DFT results

PBEsol ΔSCF on r²SCAN geometries run on α-quartz SiO2, complex of a Ge-on-Si substitution and a C-on-O substitution, charge -2, atom: Ge with 3 O at 1.78 to 1.80 Å and 1 C at 1.81 Å, part of the defect (remark: such values missed their lab check) finished: core-level Ge 2p binding-energy shift (relative to Ge on Si's site at charge 0) = -2.75 eV
r2SCAN meta-GGA run on ZrO2 in the tetragonal P42/nmc phase with 3.12% lanthanum and 3.12% tantalum substitution on the cation sublattice, zero stress, one Zr30LaTaO64 special quasirandom structure (SQS) (remark: not checked against measurements) finished: shortest edge of the pseudocubic cell = 5.106 Å, middle edge of the pseudocubic cell = 5.111 Å, longest edge of the pseudocubic cell = 5.257 Å
DFT-LDA run on Pca2_1 Hf0.5Zr0.5O2:Si with 6.25% Si on the cation sublattice and 1.56% uncompensated O vacancies on the O sublattice, cell and ions relaxed to zero stress, single Hf15Zr15Si2O63 SQS cell, single-domain state, 1 along the long axis, 3 along P measured from the fluorite phase (remark: not checked against measurements) finished: piezoelectric constant e33 = -1.43 C/m², piezoelectric constant e31 = -1.02 C/m², piezoelectric constant e32 = -1.28 C/m², piezoelectric constant e15 = -0.16 C/m², piezoelectric constant e24 = 0.87 C/m²
ωB97M-V//ωB97X-D3(BJ) run on gaseous GaMe2(OtBu), name: (tert-butoxo)dimethylgallium (remark: the ion is at best metastable) finished: share of the extra electron's orbital in the relaxed anion that lies outside the free atoms' occupied shells = 12 %, root-mean-square radius of the extra electron's orbital in the relaxed anion = 2.3 Å
PBEsol on r²SCAN+rVV10 geometries run on free-standing (110) slab of tetragonal (P42/nmc) ZrO2 with 6 cation layers, indices for (a, b, c) = (3.6, 3.6, 5.2) Å, substitutional NH on O sites, 1 per 26 Å² on each side (remark: not checked against measurements) finished: energy of the crystal that it was cut from relative to the bulk monoclinic (P21/c) phase = 78.7 meV per cation
r²SCAN+rVV10 on rescaled rev-vdW-DF2 geometries run on Ni-terminated δ-Ni2Si(100) with Ge substituted for one Si atom 0.6 Å below the surface, lattice constants ordered b < a < c (remark: the same calculation in rev-vdW-DF2 missed its lab check on pure metals) finished: segregation energy (from the like site 3.5 Å deep, negative if this site is favored) = -0.56 eV
transition-state theory on optB88-vdW//r²SCAN+rVV10 (no better than guessing on published processes) run on H/Ge(100)-(2×1) (1 H per dimer atom) vs a-Al2O3 (OH density 7.2 nm⁻²), initial uptake of SiH2Cl2 with no inhibitor, precursor pressure at the surface 10 Pa (remark: r2SCAN+rVV10 missed its lab check on sticking probabilities; first steps on ideal surfaces, not a film's selectivity; one patch of a glass that a learned potential made; the limits are for a further step that takes 1 s or no time; the slab has a lower form; this approach missed its lab check on selectivity; uptake on Al2O3 may be too high) finished: lower limit of log10 of the uptake rate on H-terminated Ge over that on Al2O3 (400 °C) = -12.6, lower limit of log10 of the uptake rate on H-terminated Ge over that on Al2O3 (500 °C) = -11.2, lower limit of log10 of the uptake rate on H-terminated Ge over that on Al2O3 (600 °C) = -9.9, upper limit of log10 of the uptake rate on H-terminated Ge over that on Al2O3 (400 °C) = -10.0, upper limit of log10 of the uptake rate on H-terminated Ge over that on Al2O3 (500 °C) = -8.9, upper limit of log10 of the uptake rate on H-terminated Ge over that on Al2O3 (600 °C) = -7.9
HISS run on C dangling bond with three Si neighbors and an added F atom near the polar 4H-SiC/SiO2 interface in model 3, 4H-SiC(000-1) C-face/SiO2, interface no. 2, 0.9 Å on the semiconductor side (remark: one site in one model; shallow levels aren't counted; a lower structure may be missing; a nearby site is lower; a lower state of another sort isn't counted; includes a wider rearrangement of the stack) finished: stable charge with the Fermi level at the VBM of 4H-SiC = 0.00 e, stable charge with the Fermi level at the CBM of 4H-SiC = -2 e
r²SCAN+rVV10 run on a single Co adatom on Si(111), with one F on each top Si atom (remark: may depend on the cell and k-mesh; an idealized termination) finished: distance to the nearest F atom (at the easiest hop's saddle) = 2.06 Å, height above the clean surface's outermost atom (at the easiest hop's saddle) = -0.11 Å, magnitude of its Hirshfeld spin moment (at the easiest hop's saddle) = 1.82 μB
HSE06 (partly with r²SCAN force constants) + T-matrix and Boltzmann transport run on zinc-blende InAs, interstitial F, -1 charge state, excluding phonon scattering by free carriers (remark: the same calculation in r2SCAN missed its lab check on dopants that give free carriers; the defect's scattering is probably a little low) finished: lattice thermal conductivity at 300 K (1e17 defects/cm³) = 27.2 W/(m K), lattice thermal conductivity at 300 K (1e18 defects/cm³) = 27.0 W/(m K), lattice thermal conductivity at 300 K (1e19 defects/cm³) = 25.1 W/(m K), lattice thermal conductivity at 300 K (1e20 defects/cm³) = 18.1 W/(m K), lattice thermal conductivity at 300 K (1e21 defects/cm³) = 9.00 W/(m K)
rev-vdW-DF2 run on SF6 on unpassivated TiN(100), coverage 0.86 per nm², reacted: split into SF2 (unbound) and 4 × F (on Ti), 4 S-F bonds opened finished: shortest bond from adsorbate F to surface Ti = 1.80 Å
harmonic transition-state theory on optB88-vdW//rev-vdW-DF2 run on *SiHCH3 → *SiCH3 + *H over W(110) (remark: the same calculation in rev-vdW-DF2 missed its lab check on barriers) finished: log10 of the forward rate constant in s⁻¹ (200 °C) = 12.9, log10 of the forward rate constant in s⁻¹ (300 °C) = 13.0, log10 of the forward rate constant in s⁻¹ (400 °C) = 13.0, log10 of the backward rate constant in s⁻¹ (300 °C, per site at unit coverages) = 9.3
DFT-LDA run on wurtzite-structure GaN with 8.33% of its cation sites occupied by Y, (0001) thin film, in-plane biaxial strain +2%, one Ga44Y4N48 quasirandom supercell, homogeneous ferroelectric switching along the path through the planar h-BN-like configuration (remark: the same calculation in r2SCAN+rVV10 missed its lab check; real films switch at far lower fields) finished: intrinsic coercive field from the path's steepest slope (forward) = 34.2 MV/cm, intrinsic coercive field from the path's steepest slope (backward) = 34.2 MV/cm
r²SCAN with a full core hole run on amorphous InGaZnO4 of low density (5.24 g/cm³), O atom (neighbours Zn at 1.90 Å (which has 4 O), In at 2.08 Å (4 O), Zn at 2.16 Å (4 O), In at 2.23 Å (5 O); 3.98 Å from the defect) at an O vacancy (charge +2; the missing O was bonded to 3 In and 1 Zn; nearest metals In at 2.4 Å, In at 2.6 Å, Zn at 2.8 Å, In at 3.2 Å and Zn at 3.3 Å) (remark: such values missed their lab check; a learned potential made the glass; includes a lasting rearrangement of the glass) finished: shift of the onset of the O K-edge absorption (relative to the same atom without the defect) = 0.31 eV, shift of the centroid of the O K-edge absorption (relative to the same atom without the defect) = -0.20 eV
LC-ωPBE-D3(BJ)/SMD//B3LYP-D4 run on aqueous cleavage of the Si-Si bond of SiH2(OH)-SiH2BH3⁻ (a cluster model of boron-doped silicon) by HF2⁻, 3 added explicit waters, c(etchant) = 1 mol/L, along the associative path (remark: this method missed its lab check; continuum solvation is poor at so high a charge) finished: Gibbs energy barrier at 25 °C (largest rise from the reactants or any minimum reached first) = 145.3 kJ/mol, log10 of the Eyring rate per bond in s⁻¹ (25 °C, 1 mol/L of etchant) = -12.7
PW6B95-D3(BJ)//ωB97X-D3(BJ) run on gas-phase MoF6 + SiH3 abstraction product complex before separation into MoF5 and SiH3F, doublet state (remark: not checked against measurements) finished: enthalpy at 298 K relative to the separated reactants = -310.0 kJ/mol